First-principles data

Task: estimate the ωB97M-V/C-PCM//B3LYP-D4 result for Si-H scission by HF₂⁻ (aq., Si(GeH₃)(OH)₂-H cluster for SiGe) (associative pathway, 3 additional explicit waters, etchant concentration 1 mol/L) (remark: this method missed its lab check).
Answer: Gibbs energy of the reactant complex relative to the separated reactants (25 °C) 11.0 kJ/mol, Gibbs energy of the first transition state relative to the separated reactants (Si-F forms and 2 H transfers, 25 °C) 53.6 kJ/mol, Gibbs energy of the intermediate relative to the separated reactants (adduct, 25 °C) 20.9 kJ/mol, Gibbs energy of the second transition state relative to the separated reactants (Si-H breaks and H transfer, 25 °C) 54.0 kJ/mol and Gibbs energy of the product complex relative to the separated reactants (25 °C) -85.3 kJ/mol

Task: estimate the r2SCAN result for the Σ97 (978)[11-2] symmetric tilt grain boundary in bcc Ta (remark: not checked against measurements).
Answer: work of cleaving the perfect crystal on the boundary's planes 5.90 J/m²

Q: What does ωB97M-V//r2SCAN+rVV10 give for CO/Si(100)-(2×1)-Cl (one Cl bonded to each dimer atom) (molecularly adsorbed at 0.85 per nm²) (remark: not checked against measurements)?
A: The adsorption energy (negative if bound) is -0.11 eV.

Q: What does r2SCAN+rVV10 give for one NH3 molecule in a-SiO₂ (normal density, bond-switching model) (at one supercell's bottleneck, ringed by 7 Si and 7 O atoms and centred 2.23 Å from the nearest atom of the empty host, with a closest H–O contact of 1.87 Å) (remark: the glass is a bond-switching model; a lower path may be missing)?
A: The length of the hop over the barrier is 3.6 Å, the largest net move of an atom of the glass in the hop over the barrier is 0.4 Å, the barrier of that single hop from its shallower side (at coarser settings) is 0.44 eV and the barrier of that single hop from its deeper side (at coarser settings) is 0.61 eV.